DFT results

| Crystal | Space group | System | Method | Remark | Result | expt. |
|---|---|---|---|---|---|---|
| TaNi₂Se₃ | P2₁/m, #11 | - | r²SCAN+rVV10 | the magnetic order is undecided | site magnetic moment (max.) 0.23 μB; saturation magnetization 0.00 T; spin polarization ratio at the Fermi energy (absolute value) 0.00 %; ferromagnetic stabilization energy relative to the lowest competing magnetic order -2 meV per magnetic atom | - |
| InSn₂I₅ | I4/mcm, #140 | - | r²SCAN | - | high-frequency dielectric constant ε∞ (r2SCAN) 7.04 | - |
| Sc₃₂Mg₁₆BO₁₆ | R3m, #160 | non-spin-polarized | r²SCAN | - | mean atomic volume 17.3 Å³/atom | - |
| ThTiO₄ | I4₁/amd, #141 | - | r²SCAN+rVV10 | - | bulk modulus 169 GPa | - |
| Cd₃SiO₅ | P4/nmm, #129 | - | G0W0@r²SCAN (with r²SCAN's spin-orbit coupling added) | - | calculated spin-orbit-corrected G0W0 minimum direct gap 2.90 eV; calculated difference between the direct and fundamental band gaps (G0W0+SOC) 0.00 eV | - |
| gamma-orthorhombic B | - | - | HSE | - | calculated band gap Eg 2.21 eV | band gap 2.1 eV (γ (orthorhombic)) |
| In₂BiTe | R-3m, #166 | face: (1 0 4) | RPBE | on (10−14) | RPBE potential of zero charge U_PZC -0.59 V; areal double-layer capacitance Cdl from DFT-RPBE 17.1 μF/cm² | - |
| Lu₃Tl (0001) | P6₃/mmc, #194 | - | r²SCAN | - | WF 3.67 eV | - |
| Ag₁₆AuSn₇Te₈S₁₆ | Cm, #8 | - | r²SCAN+rVV10 | - | D_calc 5.63 g/cm³; E_compound − E_competing phases 94 meV per atom; cohesive energy Ec 3.27 eV atom⁻¹; total DOS at the Fermi energy 0.16 per eV per atom | - |
| Pd₃Al (110) | Pm-3m, #221 | - | r²SCAN | - | surface formation energy 1.66 J/m2 | - |
| Ta₄N₅ (001) | I4/m, #87 | - | r²SCAN | on (001), O next to Ta, H to N and Ta | energy barrier for H₂O dissociation from the molecularly adsorbed state (r²SCAN) 0.16 eV; ETS for H₂O dissociation in r2SCAN -0.686 eV | - |
| Ba2Si3O8 | P21 | - | r²SCAN | - | D_calc 3.96 g/cm³; E_compound − E_competing phases 0 meV per atom; cohesive energy Ec 6.34 eV atom⁻¹ | Ba2Si3O8 (P21/c): density 3.93 g/cm³ |
| ScInS₃ | Cmc2₁, #36 | start: r²SCAN | GW (G0W0@r²SCAN) | - | calculated band gap Eg 3.32 eV | - |
| Zr8In | I4/mmm | - | r²SCAN+rVV10 | - | D_calc 6.85 g/cm³; E_compound − E_competing phases 39 meV per atom; cohesive energy Ec 5.71 eV atom⁻¹; total DOS at the Fermi energy 0.95 per eV per atom | - |
| HgGa4As4Se | R3m | - | HSE06+D3 | - | formation energy per atom -0.39 eV atom⁻¹ | - |
| Nd5GaSe4 | I4/m | - | r²SCAN+rVV10 | 4f moments left out | magnetic moment 0.00 Bohr magnetons per atom | - |